Simulation summary

Task: estimate the DFT (r2SCAN) result for RuAgRh2 [P3m1] (on the lattice of RuAgCu2).
Answer: ρ0λ within the basal plane 5.118 10⁻¹⁶ Ω m² and ρ0 × λ (∥ c) 9.709 10⁻¹⁶ Ω m²

Task: estimate the DFT (r2SCAN) result for IrCuGa₂ [P4/mmm] (on the lattice of IrCuAl2).
Answer: ρ0λ within the basal plane 17.41 10⁻¹⁶ Ω m² and ρ0 × λ (∥ c) 8.999 10⁻¹⁶ Ω m²

Task: estimate the DFT-PBE result for body-centered cubic Li (-2.25% biaxial strain in the (111) plane, other dimensions held).
Answer: ρ0λ within the basal plane 9.091 10⁻¹⁶ Ω m² and ρ0 × λ (∥ c) 9.215 10⁻¹⁶ Ω m²

Task: estimate the DFT-PBEsol result for PdTe₂ [P3̄m1] (+2.4% biaxial strain in the (0001) plane).
Answer: ρ0λ within the basal plane 11.84 10⁻¹⁶ Ω m², ρ0 × λ (∥ c) 15.21 10⁻¹⁶ Ω m², elastic strain energy 10.17 meV/atom and avg. in-plane stress (+ = tension) 2.802 GPa

Q: What does DFT (r2SCAN) give for hexagonal close-packed Lu?
A: The ρ0λ within the basal plane is 15.36 10⁻¹⁶ Ω m² and the ρ0 × λ (∥ c) is 6.015 10⁻¹⁶ Ω m².

Task: estimate the DFT-PBE result for HfZrCN [P4/mmm].
Answer: ρ0λ within the basal plane 11.91 10⁻¹⁶ Ω m² and ρ0 × λ (∥ c) 10.73 10⁻¹⁶ Ω m²

Task: estimate the DFT-PBEsol result for D022-TiGa₃ [I4/mmm].
Answer: ρ0λ within the basal plane 13.84 10⁻¹⁶ Ω m² and ρ0 × λ (∥ c) 15.58 10⁻¹⁶ Ω m²

Q: What does DFT-PBEsol give for VWC [I4̄m2]?
A: The ρ0λ within the basal plane is 8.482 10⁻¹⁶ Ω m², the ρ0 × λ (∥ c) is 29.33 10⁻¹⁶ Ω m², the Voigt-Reuss-Hill Poisson ratio ν_VRH is 0.263, the polycrystalline longitudinal sound velocity is 6.094 km s⁻¹, the transverse wave speed cT in a polycrystalline solid is 3.458 km s⁻¹ and the θD^el is 505.3 K.

Q: What does DFT-PBEsol give for rock-salt SnAs [Fm-3m] (+2% uniaxial strain along [001])?
A: The ρ0λ within the basal plane is 9.265 10⁻¹⁶ Ω m², the ρ0 × λ (∥ c) is 9.385 10⁻¹⁶ Ω m², the elastic strain energy is 4.204 meV/atom and the uniaxial stress σ (positive in tension) is 2.890 GPa.

Q: What does DFT-PBEsol give for β-LiAl [Fd-3m] (+2% biaxial strain in the (001) plane)?
A: The ρ0λ within the basal plane is 28.80 10⁻¹⁶ Ω m², the ρ0 × λ (∥ c) is 55.38 10⁻¹⁶ Ω m², the elastic strain energy is 2.039 meV/atom and the avg. in-plane stress (+ = tension) is 1.149 GPa.

Q: What does DFT-PBEsol give for Ti2VCN2 [I4/mmm]?
A: The ρ0λ within the basal plane is 6.255 10⁻¹⁶ Ω m², the ρ0 × λ (∥ c) is 25.80 10⁻¹⁶ Ω m², the Voigt-Reuss-Hill Poisson ratio ν_VRH is 0.222, the polycrystalline longitudinal sound velocity is 10.12 km s⁻¹, the transverse wave speed cT in a polycrystalline solid is 6.047 km s⁻¹ and the θD^el is 953.1 K.

Q: What does DFT (LDA) give for B2 AgCd (+1.2% uniaxial strain along [111])?
A: The ρ0λ within the basal plane is 8.756 10⁻¹⁶ Ω m², the ρ0 × λ (∥ c) is 8.455 10⁻¹⁶ Ω m², the elastic strain energy is 1.232 meV/atom and the uniaxial stress σ (positive in tension) is 1.875 GPa.

Q: What does DFT-PBEsol give for AlB2-type VB2 [P6/mmm]?
A: The ρ0λ within the basal plane is 7.581 10⁻¹⁶ Ω m² and the ρ0 × λ (∥ c) is 6.304 10⁻¹⁶ Ω m².

Q: What does DFT (r2SCAN) give for fluorite-type PtSn₂ [Fm3̄m] (+1.5% uniaxial strain along [111])?
A: The ρ0λ within the basal plane is 14.80 10⁻¹⁶ Ω m², the ρ0 × λ (∥ c) is 14.08 10⁻¹⁶ Ω m², the elastic strain energy is 1.031 meV/atom and the uniaxial stress σ (positive in tension) is 0.972 GPa.

Q: What does DFT-PBEsol give for InAuAgSb [P3m1]?
A: The ρ0λ within the basal plane is 11.50 10⁻¹⁶ Ω m² and the ρ0 × λ (∥ c) is 16.38 10⁻¹⁶ Ω m².

Q: What does DFT-PBEsol give for TaHfCN [P4/mmm]?
A: The ρ0λ within the basal plane is 7.489 10⁻¹⁶ Ω m² and the ρ0 × λ (∥ c) is 6.954 10⁻¹⁶ Ω m².

Q: What does DFT (r2SCAN) give for SnCu [P6₃/mmc] (on the lattice of AlCu)?
A: The ρ0λ within the basal plane is 5.092 10⁻¹⁶ Ω m² and the ρ0 × λ (∥ c) is 8.026 10⁻¹⁶ Ω m².

Task: estimate the DFT (r2SCAN) result for TiRhCuAl [P4mm].
Answer: ρ0λ within the basal plane 10.37 10⁻¹⁶ Ω m² and ρ0 × λ (∥ c) 13.14 10⁻¹⁶ Ω m²

Task: estimate the DFT-PBEsol result for In [I4/mmm].
Answer: ρ0λ within the basal plane 6.688 10⁻¹⁶ Ω m² and ρ0 × λ (∥ c) 7.515 10⁻¹⁶ Ω m²

Task: estimate the optB88-vdW result for NbRh [P4/mmm].
Answer: ρ0λ within the basal plane 5.806 10⁻¹⁶ Ω m² and ρ0 × λ (∥ c) 5.703 10⁻¹⁶ Ω m²

Task: estimate the DFT-PBEsol result for rock-salt NbC [Fm-3m] (-1.6% biaxial strain in the (001) plane).
Answer: ρ0λ within the basal plane 6.927 10⁻¹⁶ Ω m², ρ0 × λ (∥ c) 7.080 10⁻¹⁶ Ω m², elastic strain energy 14.22 meV/atom and avg. in-plane stress (+ = tension) -13.62 GPa

Q: What does DFT (r2SCAN) give for Rb [Im-3m] (+1.6% biaxial strain in the (111) plane)?
A: The ρ0λ within the basal plane is 26.86 10⁻¹⁶ Ω m², the ρ0 × λ (∥ c) is 26.96 10⁻¹⁶ Ω m², the elastic strain energy is 0.737 meV/atom and the avg. in-plane stress (+ = tension) is 0.081 GPa.

Task: estimate the WC result for Pd (+2.25% biaxial strain in the (001) plane, other dimensions held).
Answer: ρ0λ within the basal plane 4.216 10⁻¹⁶ Ω m², ρ0 × λ (∥ c) 4.293 10⁻¹⁶ Ω m², elastic strain energy 19.17 meV/atom and avg. in-plane stress (+ = tension) 8.349 GPa

Task: estimate the BLYP result for IrAg [P6̄m2].
Answer: ρ0λ within the basal plane 6.054 10⁻¹⁶ Ω m² and ρ0 × λ (∥ c) 17.30 10⁻¹⁶ Ω m²